Computed values

r2SCAN+D3(BJ) run on monoclinic tetrathiafulvalene (C6H4S4), 0.5 GPa finished: largest C–ligand distance in the first coordination shell = 1.351 angstrom, relative volume variation = -3.543 %